First-principles data

hybrid DFT (HSE06) run on LiSr2IO6 (space group #225) finished: computed band-gap energy = 4.49 eV
DFT (r2SCAN) run on LiTaO3 (space group Pnma) finished: hole eff. mass (a direction) = 1.4 m0, hole effective mass along [001] = 4.5 m0, b-axis hole effective mass = 13 m0
DFT (r2SCAN) run on D019 TiCo3 (space group P63/mmc) finished: net magnetization = 0.80 Bohr magnetons per atom
DFT (r2SCAN) run on Hf3Zr2Sn2 (space group #12) finished: density of states at the Fermi level with spin-orbit coupling = 0.73 per eV per atom
r²SCAN+rVV10 run on Ba2SnBiSb (space group #59) finished: per-atom electron population of the occupied Ba(5p) states = 6.0, occupied Ba 5p band center relative to the Fermi level = -13.88 eV, per-atom electron population of the occupied Sn(5s) states = 1.6, occupied Sn 5s band center relative to the Fermi level = -7.07 eV, per-atom electron population of the occupied Sn(5p) states = 3.3, occupied Sn 5p band center relative to the Fermi level = -1.94 eV
r²SCAN+rVV10 run on Rb2Sc2ZrTe6 (space group #12) finished: unsigned quadrupole coupling constant (QCC) of Sc = 3.94 MHz, highest NQR transition frequency for Sc = 0.844 MHz, electric field gradient (EFG) Vzz at zirconium nuclei = -1.40 ×10²¹ V/m², asymmetry parameter η of the Zr EFG tensor = 0.31, unsigned quadrupole coupling constant (QCC) of Zr = 5.97 MHz, highest NQR transition frequency for Zr = 1.76 MHz
r²SCAN+rVV10 run on LaMg5Sb4 (space group P-3m1) finished: per-atom electron population of the occupied Sb(5p) states = 4.7, occupied Sb 5p band center relative to the Fermi level = -3.39 eV
DFT (r2SCAN) run on Pt5AgP (space group #123) finished: atomic volume = 15.5 Å³ per atom
r²SCAN+rVV10 shifted to the HSE06 gap run on C9H5BrO2 (space group #4) finished: refractive index in the long-wavelength limit = 1.89, high-frequency relative permittivity = 3.58, n at 589 nm = 1.96, long-wavelength refractive-index anisotropy = 0.338, birefringence at a wavelength of 589 nm = 0.381, νd = 17
DFT (r2SCAN) run on YbHg2 (space group #191) finished: bare conduction-electron plasma energy Ep = 4.29 eV, smallest eigenvalue of the unscreened plasma frequency tensor = 3.84 eV, lowest-energy plasmon = 2.62 eV, energy width of the transparent range above the plasmon = 0.00 eV, negative of the ratio of the real to the imaginary part of the permittivity at 633 nm = 0.82, solar absorptance of an opaque sample = 31 %
DFT (r2SCAN) run on Ca6N3Se (space group #11) finished: interstitial electron count per f.u. = 0.41
DFT (r2SCAN) run on Fe7Ga12 (space group P-1) finished: nearest-neighbour Fe–Ga distance = 2.46 Å
DFT (r2SCAN) run on Bi2OF4 (space group C2/c) finished: nearest-neighbour Bi–O distance = 2.26 Å, nearest-neighbour Bi–F distance = 2.29 Å
DFT (r2SCAN) run on Zr2CO (space group R-3m) finished: volume-normalized absorption cross section of a small nanosphere in water (400–700 nm) = 40 μm²/μm³, volume-normalized absorption cross section of a small nanosphere in water (700–1350 nm) = 2.9 μm²/μm³
DFT (r2SCAN) run on AuRh(SO4)2 (space group #12) finished: density ρ = 4.89 g cm⁻³
DFT (r2SCAN) run on Ru6ZnAl5 (space group #71) finished: wavelength of the reflectance dip = 520 nm, reflectivity at the dip wavelength = 25 %
DFT (r2SCAN) run on Ca2Au4Ga3Ge (space group P-4m2) finished: lightness in the CIE L*a*b* color space = 86, a* = -1, CIELAB b* = 7, chroma C* = 7
DFT (r2SCAN) run on TaRhAu2 (space group #51) finished: E_f = -0.25 eV atom⁻¹
DFT (r2SCAN) run on FrGaH4 (space group #137) finished: nearest-neighbour Ga–H distance = 1.59 Å, nearest-neighbour Fr–H distance = 3.33 Å
r²SCAN+U run on Na2WF6 (space group #136) finished: E_f = -2.92 eV atom⁻¹
DFT (r2SCAN) run on ordered Mg2In0.5Ga0.5 (space group #12) (remark: metallic, and in good metals electrons carry most of the heat) finished: B/G = 2.45, longitudinal acoustic velocity = 4.43 km/s, vt = 2.28 km/s, average sound velocity = 2.55 km/s, characteristic Debye temperature Θ = 275 K, glass limit of κ_lat = 0.65 W m-1 K-1
DFT (r2SCAN) run on YbFe2P2 (space group #139) finished: occupied P 3p band center relative to the Fermi level = -5.01 eV
hybrid DFT (HSE06) run on AgMn2GeTe4 (space group #121) finished: computed smallest direct band-gap energy Eg,dir = 0.54 eV
DFT (r2SCAN) run on TiPtP (space group P-62m) finished: absorptive part of the interband relative permittivity at 3 eV = 14, absorptive part of the interband relative permittivity at 5 eV = 10